DFT results

## C2H5* → CH3CH* + H* on N/Ti-terminated TiN(100)
r2SCAN+rVV10//rev-vdW-DF2 results
remark: not checked against measurements
reaction energy relative to isolated adsorbed species, without coadsorbate interactions: 1.43 eV

## amorphous GeO2, reaction Ge-O + H2 → Ge-H + H-O of one molecule with one Ge-O bond, at one 1.75 Å bond picked as typical, with the attacked Ge bonded to 4 O, and the leaving O to 2 Ge at an angle of 132° to the bond
r2SCAN+rVV10 results
remark: this method missed its lab check on reaction energies; a learned potential made the glass; reducing the cations instead may be far more favourable
ΔE_rxn (vs. free molecule + empty glass, negative = favourable): 0.42 eV

## NbF2* → NbF* + F* on the Si-terminated NbSi2(10-12) surface
r2SCAN+rVV10//rev-vdW-DF2 results
remark: this method puts whole depositions too far uphill; the surface itself rearranges
reaction energy relative to isolated adsorbed species, without coadsorbate interactions: -0.28 eV

## Si(100)-(2×1), with one OH and one H on each dimer, and every OH on the same side of the row, reaction O-H* + HfCl4 → O-HfCl3* + HCl, 1.18 nm² cell
ωB97M-V//r2SCAN+rVV10 results
remark: not checked against measurements
ΔE_rxn (separated reactants → adsorbed products): -0.78 eV
ΔE_rxn (separated reactants → separated products): -0.61 eV
by-product desorption energy: 0.17 eV

## SiH3N(CH3)2* → SiH2N(CH3)2* + H* on Ni/Si-terminated NiSi(111)
rev-vdW-DF2 results
remark: not checked against measurements
reaction energy relative to isolated adsorbed species, without coadsorbate interactions: -1.13 eV

## bare ruthenium(0001), reaction Ru(tmm)(CO)3 → Ru(tmm)(CO)2* + CO* (Ru(tmm)(CO)3 = tricarbonyl(trimethylenemethane)ruthenium) at a full inhibitor layer of benzenethiol (bound by PhSH → C6H5* + S* + ½ H2; 1.9 per nm²), less one molecule per cell,, 1.57 nm² supercell
optB88-vdW//r2SCAN+rVV10 results
remark: not checked against measurements
ΔE_rxn (separated reactants → adsorbed products): -3.34 eV

## bare tungsten(110), reaction Mo(CO)6 → Mo(CO)6* (between the inhibitors) at a full inhibitor layer of butyl(dimethylamino)dimethylsilane (bound by SiMe2(nBu)(NMe2) → SiC8H20N* + ½ H2; 2.0 per nm²), 1.48 nm² supercell
rev-vdW-DF2//r2SCAN+rVV10 results
remark: not checked against measurements; the inhibitors move aside, over an unknown barrier
ΔE_rxn (separated reactants → adsorbed products): -2.93 eV

## reaction CpH* → (Cp)* + H* on Al-terminated θ-CuAl2(001)
RPBE//rev-vdW-DF2 results
remark: not checked against measurements
reaction energy relative to isolated adsorbed species, without coadsorbate interactions: 0.34 eV